{"compound": "PbCu2HgTeSe3", "space_group": "Cm", "method": "r²SCAN+rVV10", "volume [Å³ per atom]": 26.4}
{"compound": "B1 Sb32 Sn16 Zn15", "space_group": "P-4, #81", "method": "DFT (PBEsol)", "density [g/cm³]": 5.73, "energy above competing phases [meV/atom]": 31, "states at Fermi level [per eV per atom]": 0.11}
{"compound": "lithium metaarsenate (LiAsO3)", "space_group": "R3c, #161", "method": "r2SCAN meta-GGA", "hole self-trapping energy [eV]": 0.551, "depth of the self-trapped hole's level [eV]": 1.66}
{"compound": "Ge7 Sn1 Te8", "space_group": "R3m, #160", "system": "(01-12) surface", "method": "r²SCAN+rVV10", "surface energy [J/m²]": 0.39}
{"compound": "Lu12 Mo1 O48 Y11", "space_group": "Cm, #8", "method": "r2SCAN meta-GGA", "remark": "the magnetic order is undecided", "largest atomic moment [μB]": 0.42, "magnetisation [T]": 0.01, "lead of parallel spins over the best other order [meV per magnetic atom]": 0.0}
{"compound": "monoclinic cobalt diantimonide", "space_group": "P21/c, #14", "measured": "density = 8.34 g/cm³ (300 K)", "method": "r2SCAN meta-GGA", "density [g/cm³]": 8.34, "energy above competing phases [meV/atom]": 36, "cohesive energy [eV/atom]": 3.36, "states at Fermi level [per eV per atom]": 0.11}
{"compound": "CdAlSbTe", "space_group": "R3m", "method": "r²SCAN+rVV10, without spin-orbit coupling, over all directions", "mean electron mass [electron masses]": 0.11}
{"compound": "Cu1 Mg2 Zr1", "space_group": "P4/mmm, #123", "method": "r2SCAN meta-GGA", "largest atomic moment [μB]": 0.43, "magnetisation [T]": 0.00, "size of the spin polarisation at Fermi level [%]": 0.00, "lead of parallel spins over the best other order [meV per magnetic atom]": -7}
{"compound": "Ca3NiMnO6", "space_group": "R-3c", "method": "r2SCAN meta-GGA", "calculated band gap [eV]": 2.27}
{"compound": "Na1 Nd5 Se8", "space_group": "I-4, #82", "system": "(1 1 0) surface", "method": "r²SCAN+rVV10", "surface energy [J/m²]": 0.74}
{"compound": "As4 Ge1 Rb2 Zn3", "space_group": "C222, #21", "method": "r²SCAN, with faces that a learned potential relaxed and DFT didn't", "formation energy of a 5 nm particle, from slabs that a learned potential relaxed and DFT didn't [eV per atom]": -0.320}
{"compound": "Ba3 Mn2 S6", "space_group": "I4/mmm, #139", "method": "r2SCAN meta-GGA", "shear modulus [GPa]": 23, "Young's modulus [GPa]": 59}